DFT results

* clean Co(0001), surface Co atom (bonded to 9 Co, and to 2 F of the adsorbate; 0.1 Å above the adsorbate-free surface's top heavy atom) beside the adsorbed product of the step WF5* → WF4* + F* (earlier: WF6 dissociates at its bond to F), coverage 1.19 per nm²: r2SCAN ΔSCF on r2SCAN+rVV10 geometries (remark: its lab check passed, but had no case like this; the product may have lower forms; about the mean of a spin-split line) Co 2p3/2 BE shift from the substrate signal 0.01 eV, Co 2p3/2 XPS shift due to initial-state effects, measured from the substrate's own peak -0.15 eV, Co 2p3/2 XPS shift due to final-state effects, measured from the substrate's own peak 0.16 eV
* clean Ir(111), Co atom (bonded to N and 3 C) of intact adsorbed Co(CO)3(NO), coverage 0.98 per nm²: RPBE ΔSCF on r2SCAN+rVV10 geometries (remark: not checked against measurements; at best metastable, as a reacted form is lower; less sure for a transition metal in a compound) EB(Co 2p3/2) + φ(adsorbate-free surface) − EB(Co 2p3/2 of gaseous Co(CO)3(NO), site bonded to N and 3 C) -3.12 eV